First-principles data

Ru₂Ir in No. 194 by DFT-PBEsol => phonon contribution to the basal-plane electrical resistivity at room temperature 7.235 uOhm cm, phonon-limited electrical resistivity ρc at room temperature 6.899 uOhm cm, electron-phonon coupling strength λ 0.405, conduction-electron mean free path at room temperature 7.771 nm
Y₂PtTe in No. 160 by DFT-PBEsol (remark: doubtful) => phonon contribution to the basal-plane electrical resistivity at room temperature 85.44 uOhm cm, phonon-limited electrical resistivity ρc at room temperature 110.5 uOhm cm, electron-phonon coupling strength λ 0.342, conduction-electron mean free path at room temperature 6.494 nm
YCoGa₅ in No. 123 by DFT-r2SCAN => phonon contribution to the basal-plane electrical resistivity at room temperature 11.87 uOhm cm, phonon-limited electrical resistivity ρc at room temperature 25.46 uOhm cm, electron-phonon coupling strength λ 0.288, conduction-electron mean free path at room temperature 12.11 nm
ScCoNiB₂ in No. 119 by DFT-r2SCAN => phonon contribution to the basal-plane electrical resistivity at room temperature 12.79 uOhm cm, phonon-limited electrical resistivity ρc at room temperature 6.609 uOhm cm, electron-phonon coupling strength λ 0.276, conduction-electron mean free path at room temperature 11.19 nm